1. 3C-SiC (space group F-43m), Cr on Si's site, 3C polytype, charge +1, spin 1/2, about D2d symmetry, nucleus: C with 4 Si at 1.88 to 1.89 Å, 3.62 Å from the atom with the most spin, mean of 4 alike: DD-PBE0 on HSE06 geometries isotropic ¹³C hyperfine coupling constant -1.02 MHz, b(¹³C) (where A∥ = a + 2b) 0.04 MHz, spin-up minus spin-down electron count in the atom's Voronoi cell -0.004 electrons
2. a bilayer of α-In2Se3-type Al2Se3 (fourfold side down) sliding from AbBcA BaAcB to AbBcA CbBaC stacking, sites lettered from the bottom, anions in capitals: optB86b-vdW (remark: not checked against measurements; rough, as the gap is nearly or fully closed; sensitive to the choice of valence shells) interlayer binding energy (in AbBcA BaAcB stacking) 19.67 meV/Å², peak interlayer shear stress (out of AbBcA BaAcB stacking) 283 MPa
3. amorphous indium gallium zinc oxide with an atomic ratio of In:Ga:Zn = 4:1:1, H atom (neighbours Zn at 1.67 Å (which has 3 O), In at 2.14 Å (5 O); nearest O at 2.39 and 2.71 Å) at an O vacancy with one H 2.0 Å away (charge 0; as H on metal; the missing O was bonded to 3 In and 1 Zn; the metals nearest to the vacant site are In at 1.9 Å, Ga at 1.9 Å, In at 2.5 Å, In at 3.0 Å and Zn at 3.0 Å): r²SCAN (remark: a learned potential made the glass; the structure isn't a minimum in HSE06; it may ionize in a larger cell; this form is never the stable one in HSE06) s-channel spin population in the atom's projector augmented-wave sphere 0.025 electrons
4. H-transfer step from adsorbed COOH to the Rh(100) surface, COOH* → CO$_{2}$* + H*: optB88-vdW//rev-vdW-DF2 (remark: not checked against measurements) reaction energy at infinite separation of the adsorbed species 0.09 eV
5. Si, Ni$_\text{i}$–N$_\text{Si}$, net spin 1 μB at charge 0 and 0 μB at charge -1: r²SCAN (remark: this method missed its lab check) acceptor ionization energy (0/−) 0.31 eV, (0/−) defect level below the bottom of the conduction band 0.47 eV
6. V_O–N complex near the a-HfO$_{2}$/a-SiO$_{2}$ interface, 1.2 Å into the amorphous HfO2 from interface 1: HSE06 (remark: one site in one model; a metastable level; this method missed its lab check) defect level (0/-1) above E$_{V}$ of a-HfO$_{2}$ 1.95 eV
7. cubic ceria, substitutional gold impurity at the cerium site: DD-RSH-CAM (remark: spin-orbit coupling matters here, and is left out; less sure for a partly filled d or f shell; r2SCAN misplaces the host's 4f levels) (+/−) defect level above the top of the valence band 1.13 eV, (+/−) defect level below the bottom of the conduction band 4.01 eV
8. the gas-phase dissociative electron attachment e⁻ + Y(OH)(OiPr)2 → Y(OiPr)2⁻ + OH: ωB97M-V//ωB97X-D3(BJ) (remark: not checked against measurements) reaction threshold energy from thermochemistry at 0 K 4.50 eV
9. hexafluorobutadiene adsorbed on bare In0.5Ga0.5As(110), coverage 0.69 per nm², intact: r2SCAN+rVV10 (remark: the alloy is an ordered stand-in) length of the shortest adsorbate-to-surface C-Ga bond 2.05 Å, length of the shortest adsorbate-to-surface C-As bond 2.00 Å, maximum adsorption-induced C–C bond length change 0.177 Å, largest change in C-F bond length on adsorption 0.097 Å
10. gas-phase dissociative ionization e⁻ + SbMe2(NEtMe) → SbMe2⁺ + NEtMe + 2 e⁻: PBE0-D3(BJ)//ωB97X-D3(BJ) (remark: not checked against measurements) reaction threshold energy from thermochemistry at 0 K 9.61 eV
11. the reaction Ni(CH2CHCH2)(Cp)* + H* → Ni(Cp)* + CH3CHCH2* on Ni/Si-terminated NiSi(111) precovered with 2.6 H per nm², 1.16 nm² cell: r2SCAN+rVV10//rev-vdW-DF2 (remark: the same calculation in rev-vdW-DF2 missed its lab check on clean surfaces' barriers; the layer rearranges into a higher form than its reference, and a lower one may exist; the path may rise further; only an estimate, as no saddle converged) transition-state energy relative to the separately adsorbed reactants 0.63 eV
12. O vacancy in the vicinity of the a-SiO$_{2}$/a-Al$_{2}$O$_{3}$ interface, 0.5 Å into the amorphous SiO2 from interface 1, at a site bonded to 1 Al + 1 Si, Fermi level at the VBM of amorphous Al2O3, against O2 molecules: HSE06 (remark: one site in one model; a lower state of another sort isn't counted; not checked against measurements) formation energy for a defect charge of +2 1.03 eV
13. m-HfO$_{2}$, Si$_\text{Hf}$–Si$_\text{Hf}$, charge +1, spin 1/2, about C1 symmetry, nucleus: O with 3 Hf at 2.06 to 2.18 Å, 2.56 Å from the atom with the most spin: DD-PBE0 on HSE06 geometries ¹⁷O Fermi contact term -5.07 MHz, ¹⁷O anisotropic hfi parameter (A∥ − a)/2 -2.40 MHz, ¹⁷O quadrupole coupling constant -1.02 MHz, spin-up minus spin-down electron count in the atom's Voronoi cell 0.012 electrons
14. ordered Mg$_{0.75}$Cd$_{0.25}$Te (space group #215), Fe$_\text{Cd}$ center, an ordered alloy: DD-RSH-CAM shortest Fe–Te bond length, q = +1 2.69 Å, off-centre displacement of the Fe atom at charge +1 0.01 Å, shortest Fe–Te bond length, q = 0 2.76 Å, off-centre displacement of the Fe atom at charge 0 0.01 Å
15. decomposition of AlI$_{3}$* to AlI$_{2}$* + I* over aluminum-terminated Al$_{3}$Ti(110) with preadsorbed titanium (17.9 atoms/nm²), 1.4 nm² cell: harmonic transition-state theory on optB88-vdW//rev-vdW-DF2 (remark: the same calculation in rev-vdW-DF2 missed its lab check on clean surfaces' barriers; the surface itself rearranges; the program warned about an electronic state; an adsorbate has partly split; it may split as it lands; the saddle is mainly another motion than the bond's breaking; may be too fast, as any rise to the separated fragments isn't counted; further bonds break past the saddle) log10 k$_{fwd}$ (s⁻¹) at 200 °C 12.2, log10 k$_{fwd}$ (s⁻¹) at 300 °C 12.2, log10 k$_{fwd}$ (s⁻¹) at 400 °C 12.3
16. CoSi (space group P213), free-standing 1.75 nm thick (100) film, 32 atomic layers, both faces Co/Si-terminated and cut 0.87 Å above the next Co/Si layer, with 5.2 F atoms/nm² adsorbed in an ordered layer on the top face: r²SCAN (remark: magnetic here, unlike the bulk, perhaps spuriously; functionals differ widely on its moments) electronic density of states D(E$_{F}$) per atom of the conducting material 0.290 states/(eV atom)